Computed values

crystal; space group; case; theory; theoretical band gap [eV]
CsGaCl3; P-1, triclinic; -; HISS+SOC; 5.55
AgCu8(0001); R-3, rhombohedral; 6.3 Å thick film; DFT-HSE06; 0.00
Pb5SnSe4S2; P2/m, monoclinic; -; r2SCAN-L; 0.30
TaMoTe4; Pmn21, orthorhombic; isolated sheet, 2-layer-thick film; MS-PBEl; 0.00